rev-vdW-DF2 gives the dissociation of adsorbed Ti(NH2)Br4 into adsorbed Ti(NH2)Br3 and Br on the N/Ti-terminated TiN(100) surface (remark: this method puts whole depositions too far uphill) a ΔrE for separately adsorbed species of -0.88 eV.

PBEsol predicts that S at the symmetric Σ9 (114)[1-10] tilt GB in Mo (bcc) (number of solute atoms per unit GB area = 1.19 nm⁻²) (remark: the same calculation in r2SCAN missed its lab check) has a strongest-binding-site segregation energy, relative to the most stable site in bulk Mo (negative if bound) of -2.54 eV.

RPBE-D3//r²SCAN+rVV10 gives Sc(MeCp)3 adsorbed on hydroxylated α-Al2O3(0001), with 15.3 bridging OH per nm² (molecular adsorption, coverage 0.73 nm⁻²) (remark: not checked against measurements; partly dissociated, with a bond stretched by over 18%) a binding energy to the surface (negative if bound) of -1.07 eV.

transition-state theory on r²SCAN+rVV10 predicts that the reaction SiMe3(NEt2) → SiMe3* + NEt2* (SiMe3(NEt2) = (diethylamino)trimethylsilane) on bare Cu(111) surface (supercell area 0.88 nm², p_gas = 10 Pa) (remark: this method missed its lab check on sticking probabilities; crowded by its periodic images; with estimated vibrations) has a log10 of the first-order pre-exponential factor for reaction of the adsorbed species in s⁻¹ at 250 °C of 12.7 and a log10 of the rate constant from the adsorbed state in s⁻¹ at 250 °C of -5.0.